Ca3Y2Sb4 (space group Pc) by r2SCAN => formation energy -1.29 eV per atom
NbPO5 (space group C2) by r²SCANh => formation energy -2.44 eV per atom
ScSb3S6 (space group C2/m) by r²SCAN+rVV10 => formation energy -0.79 eV per atom
MgNi4S5 (space group I4/mmm) by r²SCAN+rVV10 => formation energy -0.68 eV per atom
Sr3Y2P4 (space group Pmc21) by r2SCAN => formation energy -1.50 eV per atom
VSiO3 (space group R-3) by r²SCAN+U => formation energy -2.65 eV per atom
Ag2GaBO4 (space group R-3m) by r2SCAN => formation energy -1.33 eV per atom
CaAl5P3 (space group P21/m) by r2SCAN => formation energy -0.58 eV per atom